Simulation summary

Task: estimate the PBEsol ΔSCF on r²SCAN+rVV10 geometries result for a surface Ta atom (bonded to 3 N, and to 2 O of the adsorbate; level with the adsorbate-free surface's top heavy atom) beside reacted hexafluoroacetylacetone (enol) (split into C5HF6O2 (on Ta) and H (on Ta)) on bare θ-TaN(0001), ending in Ta (adsorption density 1.12 nm⁻²) (remark: its lab check passed, but had no case like this; the surface is metastable, as it has a lower form; its calibration, in a metal, may not carry over; other products may be lower).
Answer: E_B(Ta 4f7/2) (E_F = 0, calibrated to one experimental line) 23.26 eV

Task: estimate the RPBE ΔSCF on r²SCAN+rVV10 geometries result for a surface Ta atom (bonded to 10 Ta, and to Br of the adsorbate; level with the adsorbate-free surface's top heavy atom; one of 3 alike) beside reacted HBr (split into Br (on Ta) and H (on Ta)) on bare Ta(110) (coverage 0.81 per nm²) (remark: other products may be lower).
Answer: E_B(Ta 4f7/2) (E_F = 0, calibrated to one experimental line) 22.01 eV and Ta 4f7/2 binding energy shift relative to the substrate peak 0.45 eV

Task: estimate the r²SCAN ΔSCF on r²SCAN+rVV10 geometries result for a surface Ta atom (bonded to 5 O, and to O of the adsorbate; 1.9 Å below the adsorbate-free surface's top heavy atom) beside reacted acetic acid (split into C2H3O2 (on Ta) and H (on O)) on amorphous Ta2O5 with 4.7 OH per nm² (coverage 0.79 per nm²) (remark: its lab check passed, but had no case like this; one small patch, and a learned potential made the glass; the surface is metastable, as it has a lower form; its calibration, in a metal, may not carry over; other products may be lower; less sure for a transition metal in a compound).
Answer: Ta 4f7/2 BE (vs. E_vac of the adsorbate-free surface, one-point calibration to experiment) 31.19 eV